First-principles data

According to HSE06 at r2SCAN's lattice, carbon at the silicon position neighboring an interstitial hydrogen atom (C(Si)–Hᵢ) in β-silicon nitride (defect charge +1, C1 point symmetry) has a H-N bond distance at the defect site of 1.004 Å, a H···A distance (A = nearest acceptor faced by the defect H, here N) of 2.066 Å and a mean separation of the defect's carbon atom from 3 neighbouring nitrogen atoms of 1.391 Å.
According to PBEsol at r2SCAN's lattice, an interstitial hydrogen atom (Hᵢ) in w-aluminum nitride (+1 charge state, C_3v configuration) has a H-N bond distance at the defect site of 1.024 Å and a H···A distance (A = nearest acceptor faced by the defect H, here N) of 2.547 Å.